Simulation summary

r2SCAN meta-GGA gives nitrogen on the oxygen site in beta-Ga2O3 (O site with Ga coordination number 3 and average bond distance 1.91 Å, supercell moment 1 μB for charge +4, 0 μB for charge +3) (remark: it has rearranged away from the named sites; the same atoms are lower as another defect; one charge is never the lowest (negative U); the spin is unsure) a mass-weighted displacement ΔQ between the charge states (+4/+3) of 3.18 amu^½ Å and a largest displacement of an atom between the charge states (+4/+3) of 0.32 Å.